## TiMoC (space group P31m)
DFT-PBEsol results
electronic density of states near the Fermi level (within about 0.2 eV): 0.641 states/eV per atom
Voigt–Reuss–Hill shear modulus: 129.1 GPa
Young's modulus (Voigt–Reuss–Hill average): 331.7 GPa
elastic stiffness coefficient c11: 435.2 GPa
elastic stiffness coefficient c12: 167.7 GPa
elastic stiffness coefficient c13: 169.7 GPa

## ZnTe (space group F-43m), +1.5% shear strain between [110] and [001]
DFT-HSE06 results
calculated bandgap: 2.18 eV
lab value: unstrained ZnTe (cubic, F-43m): band gap 2.26 eV (300 K)

## rhombohedral Al₄C₃
DFT-r2SCAN results
unit cell dimension a: 3.334 Å
lattice parameter c: 24.93 Å
theoretical density: 2.988 g cm⁻³
mean distance to the closest neighbouring atom: 1.961 Å
minimum first-shell distance around C: 1.914 Å
d_max from C to its first coordination shell: 2.166 Å
lab value: a = 3.325, c = 24.94 Å (rhombohedral), density 2.99 g/cm³ (theoretical density)

## MgYCu₄ (space group F4̄3m), on the lattice of MgYCo4
DFT-PBEsol results
remark: without LO-TO splitting
top zone-centre optical mode: 325 1/cm